Simulation summary

HSE gives interstitial H near the interface of SiO2 on relaxed Si0.25Ge0.75(001) (1.0 Å into the amorphous SiO2 from interface 2, bonded to 1 Ge + 1 Si at charge +1, bonded to 1 Si at charge -1) (remark: one site in one model; a metastable level; this method missed its lab check; includes rebonding) a Franck–Condon (vertical) charge transition level, +1 → 0, above the Si0.25Ge0.75 valence band edge of 0.95 eV, an ionic relaxation energy in charge state 0 after a vertical transition from charge state +1 of 0.38 eV, a Franck–Condon (vertical) charge transition level, 0 → +1, above the Si0.25Ge0.75 valence band edge of 0.00 eV, an ionic relaxation energy in charge state +1 after a vertical transition from charge state 0 of 0.57 eV and a mass-weighted displacement ΔQ between charge states +1 and 0 of 4.7 amu^½ Å.